Computed values

Ga4Se3S in Cm; r2SCAN+D3(BJ); ΔH_f -0.7 eV atom⁻¹